Computed values

AlInAsCl (R3m, #160) | PBE0@PBE | calculated smallest direct gap: 2.718 eV
ordered MgSe0.25Te0.75 (P3m1, #156), under biaxial strain of +1% in the (0001) plane, other dimensions fixed | revPBE | calculated smallest direct gap: 2.068 eV